First-principles data

When CsCl-type RhAl (-0.5% strain applied along the [111] axis) is calculated with LDA, the density of states within about 0.2 eV of the Fermi level is 0.250 states/eV per atom, the mean Fermi velocity is 5.385 10⁵ m/s, the Drude plasma energy (mean over directions) is 4.996 eV, the Drude plasma energy (in the basal plane) is 5.007 eV, the Drude plasma energy (along c) is 4.973 eV and the resistivity times mean free path, ρλ (mean over directions) is 16.68 10⁻¹⁶ Ω m².
We ran PBEsol on Li3In2 (space group R-3m) (+4.5% shear strain between [1-100] and [0001]) and found that its density of states within about 0.2 eV of the Fermi level is 0.209 states/eV per atom, its Drude plasma energy (mean over directions) is 5.479 eV, its resistivity times mean free path, ρλ (mean over directions) is 16.42 10⁻¹⁶ Ω m², its energy relative to the unstrained cell is 2.251 meV/atom and its shear stress is 0.899 GPa.
We ran r2SCAN on TaVMoC<sub>2</sub> (space group No. 160) and found that its density of states within about 0.2 eV of the Fermi level is 0.614 states/eV per atom, its shear modulus (Hill average) is 145.0 GPa, its Young's modulus (Hill average) is 370.9 GPa, its elastic constant C11 is 476.9 GPa, its elastic constant C12 is 129.8 GPa and its elastic constant C13 is 212.0 GPa.
When B1 HfC (+0.5% (110) biaxial strain) is calculated with PBEsol, the density of states within about 0.2 eV of the Fermi level is 0.145 states/eV per atom, the Drude plasma energy (mean over directions) is 3.541 eV, the resistivity times mean free path, ρλ (mean over directions) is 27.04 10⁻¹⁶ Ω m², the energy relative to the unstrained cell is 1.050 meV/atom and the mean in-plane stress, positive in tension is 2.747 GPa.
When YLi<sub>2</sub>B<sub>2</sub>C (space group No. 139) is calculated with PBEsol, the density of states within about 0.2 eV of the Fermi level is 0.314 states/eV per atom, the Drude plasma energy (mean over directions) is 4.018 eV, the Drude plasma energy (in the basal plane) is 4.538 eV, the Drude plasma energy (along c) is 2.690 eV, the resistivity times mean free path, ρλ (mean over directions) is 16.31 10⁻¹⁶ Ω m² and the resistivity times mean free path, ρλ (in the basal plane) is 12.99 10⁻¹⁶ Ω m².
We ran PBEsol on AuPd<sub>2</sub>In (space group No. 164) (remark: doubtful) and found that its density of states within about 0.2 eV of the Fermi level is 0.431 states/eV per atom and its mean Fermi velocity is 6.520 10⁵ m/s.
When Pt (-1.6% strain applied along the [110] axis) is calculated with PW91, the density of states within about 0.2 eV of the Fermi level is 1.885 states/eV per atom, the mean Fermi velocity is 4.034 10⁵ m/s, the energy relative to the unstrained cell is 2.048 meV/atom and the uniaxial stress, positive in tension is -3.152 GPa.
When HfTaNb<sub>2</sub>C<sub>4</sub> (space group No. 123) is calculated with PBEsol, the density of states within about 0.2 eV of the Fermi level is 0.309 states/eV per atom, the shear modulus (Hill average) is 220.1 GPa, the Young's modulus (Hill average) is 533.8 GPa, the elastic constant C11 is 692.7 GPa, the elastic constant C12 is 118.8 GPa and the elastic constant C13 is 117.7 GPa.